| Formula | Case | Theory | Remark | Dissolution energy of N from NH3 with formation of H2O [eV per N] | Vacuum-level step change ΔΔE_vac (doped minus undoped, dopant side minus opposite side) [eV] |
|---|---|---|---|---|---|
| β-Ga2O3(100) slab in vacuum (6 cation layers, bulk space group C2/m) | indexed on a 12.2 × 3.0 × 5.8 Å cell, 2×1 cell, bare, doped with 2 N for O and 1 O vacancy per 35 Å² cell, dopants in the outermost cation layer | PBEsol on r2SCAN+rVV10 geometries | not checked against measurements | 1.998 | 0.62 |
| freestanding Hf0.5Zr0.5O2 membrane with (001) faces and 6 cation layers, derived from the antipolar orthorhombic Pbca polymorph | indexed on a 10.0 × 5.2 × 5.1 Å cell, Hf and Zr in alternate planes, bare, doped with 2 N for O and 1 O vacancy per 53 Å² cell, dopants in the second cation layer | r2SCAN on r2SCAN+rVV10 geometries | not checked against measurements; includes a lasting rearrangement of the host; includes a move of the O vacancy to the surface | 2.684 | 0.59 |